formula, symmetry, system, method, remark, result
anatase titania, I41/amd, "Va_{O} center, lowest-energy configuration for each charge state", HSE06, not checked against measurements, "min eig(Pij), elastic dipole tensor, q = +2, EF − E_VBM = 0 (positive for expansion) 4.7 eV; median eigenvalue of Pij for q = +2 and EF = Ev (positive = lattice expansion) 12.4 eV; maximum principal elastic dipole, charge +2, EF − E_VBM = 0 (positive for expansion) 19.0 eV"
oxidative attack of aqueous HO2⁻ on the Si–H bond of SiF3-H, -, "extra explicit H2O: 3, etchant: 1 mol/L, reaction type: multistep oxidation", r2SCAN-D4/SMD//B3LYP-D4, this method missed its lab check, "G(reactant complex) − G(separated reactants) at 25 °C 15.6 kJ/mol; G_rel of the intermediate (adduct, 25 °C, separated reactants as reference) -61.5 kJ/mol; TS2 free energy at 25 °C referenced to infinitely separated reactants (H-O bond making, Si-H and O-O bond breaking) -40.1 kJ/mol; G_rel of the product complex (25 °C, reference: infinitely separated reactants) -511.9 kJ/mol"
vapor-phase ligand metathesis of ZrF4 with AlCl3 giving ZrClF3 and AlCl2F, -, -, ωB97M-V//ωB97X-D3(BJ), not checked against measurements, "ΔHr(T = 298 K) 0.1 kJ/mol; ΔG_rxn (100 °C, 1 bar) -7.4 kJ/mol; ΔG_rxn (200 °C, 1 bar) -9.4 kJ/mol; ΔG_rxn (300 °C, 1 bar) -11.3 kJ/mol; ΔG_rxn (400 °C, 1 bar) -13.2 kJ/mol"
bare copper(111), -, "reaction [C4H4N]* + Hf(NMe2)4 → NMe2* + [C4H4N]Hf(NMe2)3* (Hf(NMe2)4 = tetrakis(dimethylamido)hafnium) at a full inhibitor layer of pyrrole (bound by pyrrole → C4H4N* + ½ H2; 4.0 per nm²), simulation cell cross-section 1.48 nm²", rev-vdW-DF2//r2SCAN+rVV10, "not checked against measurements; a product has no bond to the surface, and might desorb", "final-state energy with products adsorbed, relative to reactants at infinite separation -0.08 eV"
the aqueous oxidation of the Ge-H bond of GeH(SiH3)F-H (a cluster model of SiGe) by HO2⁻, -, "3 further explicit waters, etchant at 1 mol/L, multistep oxidation", LC-ωPBE-D3(BJ)/SMD//B3LYP-D4, this method missed its lab check, "G(reactant complex) − G(separated reactants) at 25 °C 18.3 kJ/mol; G_rel of the intermediate (adduct, 25 °C, separated reactants as reference) -15.9 kJ/mol; G_rel of TS2 (H–O formation + Ge–H scission + O–O scission + H transfer, 25 °C, zero at isolated reactants) 130.3 kJ/mol; G_rel of the product complex (25 °C, reference: infinitely separated reactants) -386.9 kJ/mol"
Tl2PdSe2, Pbam, "r2SCAN structure, axes c < a < b", r2SCAN+SOC, "without dispersion, so weakly bound layers or chains may lie too far apart; its Fermi surface is small, so slight doping could change this greatly; it has a gap, or nearly one, in some functional, so may be no metal", "ρ₀λ product along a (constant mean free path approximation) 532 ×10⁻¹⁶ Ω m²; (ρ₀λ)_b, constant mean free path 270 ×10⁻¹⁶ Ω m²; ρ₀λ product along c (constant mean free path approximation) 359 ×10⁻¹⁶ Ω m²; ρ×λ figure of merit (constant mean free path, from the isotropic average of the conductivity tensor) 359 ×10⁻¹⁶ Ω m²"
the reaction CH3CH2CH2C* → CH3CH2CHC* + H* on Al-terminated Al3Ti(110), -, -, optB88-vdW//rev-vdW-DF2, not checked against measurements, reaction energy with each species adsorbed separately 0.28 eV
gaseous CH3C(CH2)CO, -, -, ωB97M-V//ωB97X-D3(BJ), not checked against measurements, adiabatic IE 6.66 eV
diamond cubic silicon, Fd-3m, "(Zn_{Si}–As_{Si}) defect complex, charge +1, spin 1, about C3v symmetry, nucleus: Zn with 3 Si at 2.43 to 2.44 Å and 1 As at 2.44 Å, part of the defect and with the most spin", PBEsol on HSE06 geometries, the ground state is unsure; probably depends on the cell's size; the isotropic part lacks core polarization, ⁶⁷Zn Fermi contact parameter a -5.35 MHz; axial component (A∥ − A_iso)/2 of the ⁶⁷Zn hyperfine tensor -3.37 MHz
Nb, Im-3m, interstitial O, PBEsol + defect scattering theory, -, residual resistivity per atomic percent in the dilute limit 4.41 μΩ cm per at.%
Zr-substituted perovskite BaTiO3 (1 Zr on Ti sites per 8 formula units), -, "zero-stress R3m structure, apc ≤ bpc ≤ cpc, single domain, fixed strain, T = 0 K", PBEsol, "the same calculation in r2SCAN+rVV10 missed its lab check; the cell is polar, so this may be a frozen ferroelectric's response", minimum eigenvalue of the total (electronic + ionic) dielectric tensor 32.5; intermediate principal static dielectric constant 51.1; maximum static dielectric eigenvalue ε_max 51.1
gaseous AlH(NiPr2), -, name: (diisopropylamido)hydridoaluminium, ωB97X-D3(BJ), -, Al Hirshfeld charge 0.31 e; Hirshfeld charge q of the H atom bonded only to the central Al -0.16 e; Hirshfeld charge on the diisopropylamido ligand -0.16 e; Hirshfeld spin density on Al 0.78; Hirshfeld atomic spin population of the lone hydrogen atom on the central aluminum 0.10; Hirshfeld spin population on the diisopropylamido ligand 0.11
GaF3(01-12) (5-fold-coordinated site), -, "ligand transfer F* + AlCl(CH3)2 → Cl* + AlF(CH3)2, which hands Cl to a top Ga atom (originally bonded to 5 F), 2.01 nm^2 surface supercell", HSE06-D3(BJ)//r2SCAN+rVV10, not checked against measurements, E_ads before reaction (negative = bound) -2.20 eV
"Si28B6P4O75 glass (a borophosphosilicate with Si, B and P in the atomic proportions 14:3:2)", -, "one Xe atom, at one cell's limiting aperture, a ring window of 5 Si, 2 P and 7 O atoms, centered 0.87 Å from the closest atom of the undeformed glass, nearest contact Xe–O 2.87 Å", PBE0-D3(BJ) on r2SCAN+rVV10 geometries, not checked against measurements; the glass is a bond-switching model; bonds of the glass change; counted from a lower form of the glass, "activation energy of permeability (peak of the lowest-barrier path across the glass, gas-phase reference) 1.99 eV; Ea for diffusion (highest transition state on the easiest route through the glass vs. the most stable site) 2.14 eV"
hafnium disilicide, Cmcm, "off-center O on the Si site, Si site, Wyckoff 4c, nearest neighbor Si, dNN = 2.58 Å", r2SCAN, -, "relaxation volume V_rel calculated with a supercell of 216 lattice sites 1.1 Å^3; shortest defect–Si distance 1.68 angstrom; Δr(O), displacement of the defect atom from the site centre 1.01 angstrom; QTAIM charge of the O defect atom -1.53 e"
amorphous InGaZnO4 with an areal OH density of 6.9 groups/nm², -, "reaction O-TaCl4* + H2O → O-TaCl3(OH)* + HCl (co-reactant's ligand exchange; following O-H* + TaCl5 → O-TaCl4* + HCl; the grafted Ta is bonded to one O and one OH of the surface), periodic surface cell, 1.16 nm²", r2SCAN+rVV10, not checked against measurements; one patch of a glass that a learned potential made; other bonds change too, E_ads before reaction (negative = bound) -1.21 eV